Calculated properties

zinc-blende InP [F-43m], As on In's site by DD-RSH-CAM => E_ZPL (electron capture, initial charge +2) 0.78 eV, E_rel (e⁻ capture at q = +2) 0.23 eV, mean phonon energy of the q → q − 1 electron-capture transition with q = +2 31 meV, HR factor S, lower limit (e⁻ capture, charge state +2) 7.4, classical energy barrier to non-radiative electron capture by the defect in charge state +2 0.32 eV, emission peak energy for radiative electron capture in charge state +2 0.55 eV
rutile tin dioxide, N interstitial defect (N_i) by DD-RSH-CAM (remark: a lower state may be missing; this method missed its lab check on levels) => E_ZPL (electron capture, initial charge +3) 2.23 eV, E_rel (e⁻ capture at q = +3) 1.81 eV, mean phonon energy of the q → q − 1 electron-capture transition with q = +3 101 meV, classical energy barrier to non-radiative electron capture by the defect in charge state +3 0.02 eV
HZO [P-1, triclinic], N replacing O (NO), ordered alloy, 2i site coordinated by 1 Hf, 2 Zr and 1 O, mean distance 2.20 Å by hybrid DFT (HSE06) (remark: a charge may not be stable; not checked against measurements) => E_ZPL (electron capture, initial charge 0) 3.38 eV, E_rel (e⁻ capture at q = 0) 1.19 eV, mean phonon energy of the q → q − 1 electron-capture transition with q = 0 53 meV, HR factor S, lower limit (e⁻ capture, charge state 0) 22.3, classical energy barrier to non-radiative electron capture by the defect in charge state 0 1.01 eV, emission peak energy for radiative electron capture in charge state 0 2.19 eV
aluminum arsenide, Hf replacing Al (HfAl) by r2SCAN with HSE06 band edges + a polaron self-interaction correction (remark: this method missed its lab check on levels) => zero-phonon line for hole capture in charge state 0 1.66 eV, dFC (hole capture, initial charge state 0) 0.15 eV, mean phonon energy ħω for hole capture at q = 0 34 meV, lower limit on the Huang–Rhys factor for hole capture by a center of charge 0 4.4, classical barrier ΔEb for non-radiative hole capture in the 0 charge state 3.81 eV, full width at half maximum of the emission band at 300 K for hole capture at charge 0 0.22 eV
2H-tungsten diselenide, B interstitial defect (B_i) by r2SCAN+rVV10 with HSE06 band edges (remark: a lower state may be missing; a charge may not be stable) => zero-phonon line for hole capture in charge state -1 0.82 eV, dFC (hole capture, initial charge state -1) 0.24 eV, mean phonon energy ħω for hole capture at q = -1 55 meV, classical barrier ΔEb for non-radiative hole capture in the -1 charge state 0.36 eV, full width at half maximum of the emission band at 300 K for hole capture at charge -1 0.30 eV
GeSi3 [P-4m2, tetragonal], vanadium replacing Si, ordered alloy, 2g site coordinated by 2 Si and 2 Ge, mean distance 2.38 Å by r2SCAN with HSE06 band edges (remark: this method missed its lab check on levels) => E_ZPL (electron capture, initial charge 0) 0.70 eV, E_rel (e⁻ capture at q = 0) 0.05 eV, photoluminescence linewidth at 300 K for recombination of a conduction-band electron with the defect in charge state 0 0.11 eV
zirconia [Pca21, orthorhombic], vanadium replacing Zr by hybrid DFT (HSE06) (remark: this method missed its lab check on levels) => E_ZPL (electron capture, initial charge 0) 2.95 eV, E_rel (e⁻ capture at q = 0) 1.60 eV, mean phonon energy of the q → q − 1 electron-capture transition with q = 0 75 meV, HR factor S, lower limit (e⁻ capture, charge state 0) 21.4, classical energy barrier to non-radiative electron capture by the defect in charge state 0 0.29 eV, emission peak energy for radiative electron capture in charge state 0 1.36 eV
alpha-Si3N4 [P31c], C on N's site, on the 2a site with 3 Si neighbours at a mean 1.73 Å by r2SCAN with HSE06 band edges (remark: this method missed its lab check on levels) => E_ZPL (electron capture, initial charge 0) 3.40 eV, E_rel (e⁻ capture at q = 0) 0.82 eV, mean phonon energy of the q → q − 1 electron-capture transition with q = 0 92 meV, HR factor S, lower limit (e⁻ capture, charge state 0) 8.9, classical energy barrier to non-radiative electron capture by the defect in charge state 0 2.02 eV, photoluminescence linewidth at 300 K for recombination of a conduction-band electron with the defect in charge state 0 0.66 eV
indium gallium zinc oxide [R3m, rhombohedral], Co replacing Zn (CoZn) by r2SCAN with HSE06 band edges (remark: this method missed its lab check on levels) => zero-phonon line for hole capture in charge state 0 1.97 eV, dFC (hole capture, initial charge state 0) 0.75 eV, mean phonon energy ħω for hole capture at q = 0 62 meV, lower limit on the Huang–Rhys factor for hole capture by a center of charge 0 12.2, classical barrier ΔEb for non-radiative hole capture in the 0 charge state 0.50 eV, full width at half maximum of the emission band at 300 K for hole capture at charge 0 0.56 eV
gallium phosphide, Mg interstitial defect (Mg_i) by r2SCAN with HSE06 band edges (remark: a lower state may be missing) => zero-phonon line for hole capture in charge state 0 1.37 eV, dFC (hole capture, initial charge state 0) 0.65 eV, mean phonon energy ħω for hole capture at q = 0 17 meV, classical barrier ΔEb for non-radiative hole capture in the 0 charge state 0.20 eV, full width at half maximum of the emission band at 300 K for hole capture at charge 0 0.44 eV
o-hafnium oxide [Pca21, orthorhombic], W replacing Hf (WHf) by r2SCAN with HSE06 band edges => E_ZPL (electron capture, initial charge +2) 3.12 eV, E_rel (e⁻ capture at q = +2) 0.82 eV, mean phonon energy of the q → q − 1 electron-capture transition with q = +2 80 meV, HR factor S, lower limit (e⁻ capture, charge state +2) 10.3, classical energy barrier to non-radiative electron capture by the defect in charge state +2 1.62 eV, photoluminescence linewidth at 300 K for recombination of a conduction-band electron with the defect in charge state +2 0.63 eV
cubic Y2O3 [Ia-3], Zr on Y's site, on the 8a site with 6 O neighbours at a mean 2.28 Å by hybrid DFT (HSE06) (remark: a lower state may be missing; this method missed its lab check on levels) => zero-phonon line for hole capture in charge state 0 5.05 eV, dFC (hole capture, initial charge state 0) 1.21 eV, mean phonon energy ħω for hole capture at q = 0 57 meV, lower limit on the Huang–Rhys factor for hole capture by a center of charge 0 21.2, classical barrier ΔEb for non-radiative hole capture in the 0 charge state 3.05 eV, luminescence band maximum for radiative capture of a hole by the defect with charge 0 3.84 eV
Al7BN8 [Cm, monoclinic], Na interstitial defect (Na_i), alloy with an ordered atomic arrangement by r2SCAN with HSE06 band edges (remark: a lower state may be missing; the carriers may be the host's own) => zero-phonon line for hole capture in charge state 0 4.24 eV, dFC (hole capture, initial charge state 0) 1.85 eV, full width at half maximum of the emission band at 300 K for hole capture at charge 0 0.91 eV
2H-MoS2 [P63/mmc], Ni on Mo's site by DD-RSH-CAM (remark: a charge may not be stable; a lower state may be missing; this method missed its lab check on levels) => zero-phonon line for hole capture in charge state -2 1.09 eV, dFC (hole capture, initial charge state -2) 0.04 eV, luminescence band maximum for radiative capture of a hole by the defect with charge -2 1.06 eV, full width at half maximum of the emission band at 300 K for hole capture at charge -2 0.11 eV
α-GeSe [Pnma], Ru on Ge's site by r2SCAN+rVV10 with HSE06 band edges (remark: a charge may not be stable) => zero-phonon line for hole capture in charge state -1 0.89 eV, dFC (hole capture, initial charge state -1) 0.40 eV, mean phonon energy ħω for hole capture at q = -1 13 meV, lower limit on the Huang–Rhys factor for hole capture by a center of charge -1 30.8, classical barrier ΔEb for non-radiative hole capture in the -1 charge state 0.15 eV, full width at half maximum of the emission band at 300 K for hole capture at charge -1 0.34 eV
tantalum(V) nitride [Cmcm, orthorhombic], Ga replacing Ta (GaTa), 8f position, CN = 6 (N), average neighbour distance 2.09 Å by hybrid DFT (HSE06) => E_ZPL (electron capture, initial charge +2) 1.30 eV, E_rel (e⁻ capture at q = +2) 0.80 eV, mean phonon energy of the q → q − 1 electron-capture transition with q = +2 104 meV, classical energy barrier to non-radiative electron capture by the defect in charge state +2 0.08 eV
cadmium telluride, Pt replacing Cd (PtCd) by hybrid DFT (HSE06) => zero-phonon line for hole capture in charge state -1 0.99 eV, dFC (hole capture, initial charge state -1) 0.23 eV, mean phonon energy ħω for hole capture at q = -1 11 meV, lower limit on the Huang–Rhys factor for hole capture by a center of charge -1 20.1, classical barrier ΔEb for non-radiative hole capture in the -1 charge state 0.63 eV, luminescence band maximum for radiative capture of a hole by the defect with charge -1 0.76 eV
YAG (Y3Al5O12) [Ia-3d], interstitial Zn by r2SCAN with HSE06 band edges (remark: a lower state may be missing; a charge may not be stable) => zero-phonon line for hole capture in charge state +1 5.33 eV, dFC (hole capture, initial charge state +1) 1.60 eV, mean phonon energy ħω for hole capture at q = +1 68 meV, lower limit on the Huang–Rhys factor for hole capture by a center of charge +1 23.6, classical barrier ΔEb for non-radiative hole capture in the +1 charge state 2.17 eV, full width at half maximum of the emission band at 300 K for hole capture at charge +1 0.83 eV
tetragonal germanium dioxide, Zn replacing Ge (ZnGe) by DD-RSH-CAM (remark: a charge may not be stable) => E_ZPL (electron capture, initial charge -1) 3.74 eV, E_rel (e⁻ capture at q = -1) 0.75 eV, mean phonon energy of the q → q − 1 electron-capture transition with q = -1 81 meV, HR factor S, lower limit (e⁻ capture, charge state -1) 9.3, classical energy barrier to non-radiative electron capture by the defect in charge state -1 2.96 eV, emission peak energy for radiative electron capture in charge state -1 2.99 eV
h-boron nitride [P63/mmc, hexagonal], Pt replacing B (PtB) by hybrid DFT (HSE06) => zero-phonon line for hole capture in charge state -1 3.11 eV, dFC (hole capture, initial charge state -1) 0.49 eV, mean phonon energy ħω for hole capture at q = -1 106 meV, lower limit on the Huang–Rhys factor for hole capture by a center of charge -1 4.7, classical barrier ΔEb for non-radiative hole capture in the -1 charge state 3.46 eV, luminescence band maximum for radiative capture of a hole by the defect with charge -1 2.62 eV
2H-molybdenum diselenide, B replacing Mo (BMo) by r2SCAN+rVV10 with HSE06 band edges (remark: a lower state may be missing; this method missed its lab check on levels) => E_ZPL (electron capture, initial charge 0) 0.79 eV, E_rel (e⁻ capture at q = 0) 0.04 eV, photoluminescence linewidth at 300 K for recombination of a conduction-band electron with the defect in charge state 0 0.11 eV
wurtzite ZnO [P63mc], interstitial Mn by hybrid DFT (HSE06) (remark: a lower state may be missing; this method missed its lab check on levels) => E_ZPL (electron capture, initial charge +3) 2.17 eV, E_rel (e⁻ capture at q = +3) 1.51 eV, mean phonon energy of the q → q − 1 electron-capture transition with q = +3 55 meV, HR factor S, lower limit (e⁻ capture, charge state +3) 27.4, classical energy barrier to non-radiative electron capture by the defect in charge state +3 0.07 eV
rutile magnesium fluoride [P42/mnm, tetragonal], Ga replacing Mg (GaMg) by r2SCAN with HSE06 band edges (remark: this method missed its lab check on levels) => zero-phonon line for hole capture in charge state -1 6.89 eV, dFC (hole capture, initial charge state -1) 2.26 eV, mean phonon energy ħω for hole capture at q = -1 49 meV, lower limit on the Huang–Rhys factor for hole capture by a center of charge -1 46.6, classical barrier ΔEb for non-radiative hole capture in the -1 charge state 2.37 eV, full width at half maximum of the emission band at 300 K for hole capture at charge -1 0.91 eV
anatase titanium dioxide, La replacing Ti (LaTi) by r2SCAN with HSE06 band edges (remark: this method missed its lab check on levels) => E_ZPL (electron capture, initial charge 0) 2.57 eV, E_rel (e⁻ capture at q = 0) 1.35 eV, mean phonon energy of the q → q − 1 electron-capture transition with q = 0 52 meV, HR factor S, lower limit (e⁻ capture, charge state 0) 25.9, classical energy barrier to non-radiative electron capture by the defect in charge state 0 0.28 eV, photoluminescence linewidth at 300 K for recombination of a conduction-band electron with the defect in charge state 0 0.71 eV